First-principles data

compound & symmetry & theory & result \\
\hline
Y2ScPdGa3Ge2 & No. 38 & r2SCAN & electric field gradient Vzz at Y -1.19 ×10²¹ V/m²; EFG asymmetry (Y) 0.34; electric field gradient Vzz at Sc -1.01 ×10²¹ V/m²; EFG asymmetry (Sc) 0.37; Sc NQCC (absolute value) 5.35 MHz; maximum scandium nuclear quadrupole resonance (NQR) frequency 1.13 MHz \\
CuAg9 & No. 47 & r2SCAN & Cu 3d electron count per atom (filled states) 9.8; occupied Cu 3d band center relative to the Fermi level -2.35 eV; Ag 4d electron count per atom (filled states) 9.9; occupied Ag 4d band center relative to the Fermi level -4.81 eV \\
La2NiPd3Ge4 & No. 115 & r2SCAN & mean La Bader volume 21.5 Å3; mean Ni Bader volume 15.3 Å3; mean Pd Bader volume 20.1 Å3; mean Ge Bader volume 17.9 Å3 \\
La3Ni2Rh2As4 & No. 164 & r2SCAN & mean La Bader volume 21.5 Å3; mean Ni Bader volume 16.3 Å3; mean Rh Bader volume 20.0 Å3; mean As Bader volume 21.9 Å3 \\